Computed values

| Formula | Space group | Case | Theory | Remark | E_f [eV/atom] | expt. |
|---|---|---|---|---|---|---|
| Rh5VNb4 | P4/mmm, tetragonal | - | DFT-LDA | doubtful: it includes the strain energy of another functional's geometry | -0.41 | - |
| TlAuPd2 | P4_2/mmc, tetragonal | - | SCAN | doubtful: it includes the strain energy of another functional's geometry | -0.14 | - |
| PdTl2S2 | Cmc2_1, orthorhombic | - | DFT-LDA | doubtful: it includes the strain energy of another functional's geometry | -0.33 | - |
| TiIn2Te3 | P2_1/m, monoclinic | - | TM | doubtful: it includes the strain energy of another functional's geometry | -0.40 | - |
| GaNiW6 | Pm-3, cubic | - | r2SCAN meta-GGA | - | 0.11 | - |
| Pb2CdSnS4 | Cmmm | - | GGA-PBEsol | - | -0.49 | - |
| HfRh4Ag2Si | P4/mmm | - | r2SCAN meta-GGA | - | -0.41 | - |
| Pb3Si13 | R3m | - | PET-OMat-S (machine-learned potential) | - | 0.27 | - |
| CoSr2N2O8 | C2/m, monoclinic | - | GGA-PBEsol | doubtful | -1.24 | - |
| MoWSe4 | Cmm2, orthorhombic | - | PET-MAD-S 1.6 (machine-learned potential) | doubtful: it includes the strain energy of another functional's geometry | -0.68 | - |
| Co2La2SiGeP2 | P2_1/m, monoclinic | spins ferromagnetic | r2SCAN meta-GGA | doubtful | -0.91 | - |
| Ga2Te3 | Fddd | - | GGA-PBEsol | - | -0.14 | Ga2Te3 (F-43m): formation enthalpy -193 kJ/mol (298 K, calorimetry) |
| MoSiO2 | P3m1, trigonal | - | HSE06 hybrid DFT | doubtful: it includes the strain energy of another functional's geometry | -1.12 | - |
| RuMo2 | I4/mmm, tetragonal | - | RPA@r2SCAN | - | 0.22 | - |
| VZrNbS6 | P3m1, trigonal | - | DFT-LDA | doubtful: it includes the strain energy of another functional's geometry | -1.24 | - |
| Al2W2O7 | C2/m | - | SCAN | doubtful: it includes the strain energy of another functional's geometry | -2.16 | - |
| Ag2SrSiO3Se | P1, triclinic | - | r2SCAN meta-GGA | - | -1.79 | - |
| SrBaPCl | R3m, rhombohedral | - | RPA@r2SCAN | - | -1.91 | - |
| AlB3Sb4 | R3m | - | OFR2 | doubtful: it includes the strain energy of another functional's geometry | 0.30 | - |
| InLuSe2 | R-3m, rhombohedral | - | r2SCAN meta-GGA | - | -1.44 | - |
| CaSn2ZnO4 | Imm2 | - | rev-vdW-DF2 | - | -1.73 | - |
| FeWV | P4/nmm, tetragonal | - | GGA-PBEsol | - | -0.06 | - |
| Al4Co3Rh | P4/mmm, tetragonal | - | SOGGA | - | -0.72 | - |
| Hg4SSe2Te | P4mm, tetragonal | - | WC | doubtful: it includes the strain energy of another functional's geometry | -0.09 | - |